## WMo2S2Se4, sheet
DFT (LDA) results
computed width of the largest electronic gap close to E$_{F}$: 1.544 eV
computed occupied-unoccupied gap: 1.544 eV

## Hg2TeSe [P-4m2]
HSEsol results
computed width of the largest electronic gap close to E$_{F}$: 0.211 eV
computed occupied-unoccupied gap: 0.211 eV

## MgCdSn2O6 [R3]
r2SCANh results
computed width of the largest electronic gap close to E$_{F}$: 3.203 eV
computed occupied-unoccupied gap: 3.203 eV

## SnSi$_{2}$O$_{6}$ [C2], P dopant on an O site (site 2 of 3), 1-in-24 replacement
DFT (PBEsol) results
computed width of the largest electronic gap close to E$_{F}$: 1.113 eV
computed occupied-unoccupied gap: 1.113 eV